We ran r2SCAN+U on LiFe(SO4)(OH) in P21/c, No. 14 and found that its EFG tensor eigenvalue Vzz for H is 3.70 ×10²¹ V/m², its asymmetry parameter of the electric field gradient at H is 0.01, its H quadrupolar coupling constant CQ (absolute value) is 0.256 MHz, its highest ν_NQR(H) is 0.193 MHz, its EFG tensor eigenvalue Vzz for S is 1.03 ×10²¹ V/m² and its asymmetry parameter of the electric field gradient at S is 0.57.
We ran r2SCAN+rVV10 on C21H16OS in P-1 and found that its S 3p electron count per atom (filled states) is 4.0 and its occupied S 3p band centre relative to the VBM is -2.70 eV.